amorphous InGaZn$_{4}$O$_{7}$ capped with amorphous Al$_{2}$O$_{3}$, O vacancy (charge +2; 0.1 Å into the amorphous Al2O3 from the interface; nearest its centre are Al at 2.0 Å, Zn at 2.1 Å and O at 2.2 Å) in a stack / PBEsol on HSE06 geometries (remark: atoms' shifts narrowly missed their lab check; one small model of the interface; includes a wider rearrangement of the stack) / defect-induced initial-state Al 2p core-level shift for one atom 2.0 Å from the defect center 0.85 eV / defect-induced initial-state Zn 2p core-level shift for one atom 2.1 Å from the defect center 1.41 eV / defect-induced initial-state O 1s core-level shift for one atom 2.2 Å from the defect center 0.94 eV / defect-induced initial-state Zn 2p core-level shift for one atom 2.2 Å from the defect center 0.90 eV / defect-induced initial-state O 1s core-level shift for one atom 2.4 Å from the defect center 0.31 eV / defect-induced initial-state O 1s core-level shift for one atom 2.5 Å from the defect center 1.44 eV